- La<sub>2</sub>Rh<sub>2</sub>Te [No. 194]: r²SCAN energy of formation -1.17 eV/atom
- Pd2Pb15 [I4/m]: r²SCAN energy of formation -0.05 eV/atom